Calculated properties

At the r2SCAN level, a dilute Si solute in HoMn4Al8 (space group I4/mmm) (remark: it replaces Al) shows a solution energy E_sol at solute saturation of 0.21 eV and a solute relaxation volume of -4.6 Å³ per solute atom.
At the r2SCAN level, a dilute Ti impurity in B2 CoFe (remark: it replaces Fe) shows a solution energy E_sol at solute saturation of 0.18 eV, a solute relaxation volume of 3.5 Å³ per solute atom and a magnetic moment m of the solute of -0.5 μB.
At the r2SCAN level, a dilute B_Ge center in orthorhombic RhTaGe (space group No. 62) shows a solution energy E_sol at solute saturation of 0.90 eV and a solute relaxation volume of -7.7 Å³ per solute atom.
At the r2SCAN level, a dilute Mn impurity in orthorhombic Rh8Ca3B6 (space group No. 69) (remark: it replaces Ca) shows a solution energy E_sol at solute saturation of 0.51 eV, a solute relaxation volume of -3.8 Å³ per solute atom and a magnetic moment m of the solute of 4.5 μB.
At the r2SCAN level, a dilute S impurity in cubic Cu4MgY (space group No. 216) (remark: it replaces Mg) shows a solution energy E_sol at solute saturation of 2.86 eV and a solute relaxation volume of 2.4 Å³ per solute atom.
According to r2SCAN, a dilute Si impurity in orthorhombic AlTi3 (space group No. 59) (remark: it replaces Al) has a solution energy E_sol at solute saturation of 0.32 eV and a solute relaxation volume of -5.7 Å³ per solute atom.
At the r2SCAN level, a dilute Pt solute in tetragonal WSi2 (space group I4/mmm) (remark: it replaces W) shows a solution energy E_sol at solute saturation of 2.55 eV and a solute relaxation volume of 2.7 Å³ per solute atom.
At the r2SCAN level, a dilute B_N center in tetragonal V2La3N6 (space group No. 139) shows a solution energy E_sol at solute saturation of 2.78 eV and a solute relaxation volume of 6.3 Å³ per solute atom.
At the r2SCAN level, a dilute Ta impurity in L10 PtFe (space group No. 123) (remark: it replaces Fe) shows a solution energy E_sol at solute saturation of 0.08 eV, a solute relaxation volume of 4.6 Å³ per solute atom and a magnetic moment m of the solute of -0.3 μB.
According to r2SCAN, a dilute Si solute in Ti4Ni2O (space group Fd-3m) (remark: it replaces Ni) has a solution energy E_sol at solute saturation of 0.18 eV and a solute relaxation volume of 0.2 Å³ per solute atom.
At the r2SCAN level, a dilute O_C center in cubic AlTi3C (space group No. 221) shows a solution energy E_sol at solute saturation of 0.65 eV and a solute relaxation volume of -3.3 Å³ per solute atom.
At the r2SCAN level, a dilute Nb impurity in tetragonal Zr5Si4 (space group No. 92) (remark: it replaces Zr) shows a solution energy E_sol at solute saturation of -0.13 eV and a solute relaxation volume of -5.8 Å³ per solute atom.
At the r2SCAN level, a dilute Zn impurity in tetragonal Nb5Ba2O9 (space group No. 123) (remark: it replaces Nb) shows a solution energy E_sol at solute saturation of 1.47 eV and a solute relaxation volume of -1.4 Å³ per solute atom.
At the r2SCAN level, a dilute Al solute in Ni2B (space group I4/mcm) (remark: it replaces Ni) shows a solution energy E_sol at solute saturation of 0.32 eV and a solute relaxation volume of 3.1 Å³ per solute atom.
At the r2SCAN level, a dilute B solute on Si's site in FeB-type HfSi (space group Pnma) shows a solution energy E_sol at solute saturation of 0.95 eV and a solute relaxation volume of -7.9 Å³ per solute atom.
At the r2SCAN level, a dilute Ru solute in ZrCu4Ag (space group F-43m) (remark: it replaces Ag) shows a solution energy E_sol at solute saturation of 0.12 eV and a solute relaxation volume of -3.0 Å³ per solute atom.
At the r2SCAN level, a dilute Ga solute in Mn3B4 (space group Immm) (remark: it replaces Mn) shows a solution energy E_sol at solute saturation of 1.90 eV and a solute relaxation volume of 2.2 Å³ per solute atom.
According to r2SCAN, a dilute Si solute in Mo2Ga2C (space group P63/mmc) (remark: it replaces Ga) has a solution energy E_sol at solute saturation of 0.58 eV and a solute relaxation volume of -4.7 Å³ per solute atom.
According to r2SCAN, a dilute Cu impurity in inverse perovskite InTi3N (remark: it replaces In) has a solution energy E_sol at solute saturation of 0.11 eV and a solute relaxation volume of -7.6 Å³ per solute atom.
According to r2SCAN, a dilute Au solute in rock-salt VN (space group Fm-3m) (remark: it replaces N) has a solution energy E_sol at solute saturation of 4.96 eV and a solute relaxation volume of 17.0 Å³ per solute atom.
According to r2SCAN, a dilute Al impurity in tetragonal IrBa2O4 (space group No. 139) (remark: it replaces Ir) has a solution energy E_sol at solute saturation of 0.17 eV and a solute relaxation volume of -3.9 Å³ per solute atom.
According to r2SCAN, a dilute Zn impurity in trigonal V2C (space group No. 164) (remark: it replaces V) has a solution energy E_sol at solute saturation of 2.27 eV and a solute relaxation volume of 1.7 Å³ per solute atom.
According to r2SCAN, a dilute Zn impurity in stannite-type SnHgCu2Se4 (remark: it replaces Hg) has a solution energy E_sol at solute saturation of 0.14 eV and a solute relaxation volume of -12.5 Å³ per solute atom.
According to r2SCAN, a dilute O solute on N's site in Cr3PdN (space group P-4m2) has a solution energy E_sol at solute saturation of 0.49 eV and a solute relaxation volume of 3.0 Å³ per solute atom.
At the r2SCAN level, a dilute Sb impurity in orthorhombic Ga2Co3Ge (space group No. 65) (remark: it replaces Ge) shows a solution energy E_sol at solute saturation of 1.11 eV and a solute relaxation volume of 7.8 Å³ per solute atom.
According to r2SCAN, a dilute Ag solute in Ga2Ti7O6 (space group C2/m) (remark: it replaces Ga) has a solution energy E_sol at solute saturation of 1.07 eV and a solute relaxation volume of 3.3 Å³ per solute atom.
At the r2SCAN level, a dilute As solute in CaRuO3 (space group Pnma) (remark: it replaces Ru) shows a solution energy E_sol at solute saturation of 1.41 eV and a solute relaxation volume of -3.5 Å³ per solute atom.
According to r2SCAN, a dilute Fe impurity in tetragonal Al3Ru4B2 (space group No. 123) (remark: it replaces Al) has a solution energy E_sol at solute saturation of -0.03 eV, a solute relaxation volume of -1.0 Å³ per solute atom and a magnetic moment m of the solute of 2.8 μB.
According to r2SCAN, a dilute Cu impurity in delta-TaN (remark: it replaces Ta) has a solution energy E_sol at solute saturation of 0.52 eV and a solute relaxation volume of -1.8 Å³ per solute atom.
At the r2SCAN level, a dilute Pt impurity in hexagonal Ir3Ca5O12 (space group No. 189) (remark: it replaces Ir) shows a solution energy E_sol at solute saturation of -0.27 eV and a solute relaxation volume of 0.6 Å³ per solute atom.
At the r2SCAN level, a dilute B solute on Si's site in Zr5SiSb3 (space group P63/mcm) shows a solution energy E_sol at solute saturation of 0.26 eV and a solute relaxation volume of -7.6 Å³ per solute atom.
At the r2SCAN level, a dilute Si impurity in CsCl-type ReTi (remark: it replaces Re) shows a solution energy E_sol at solute saturation of 0.09 eV and a solute relaxation volume of -0.2 Å³ per solute atom.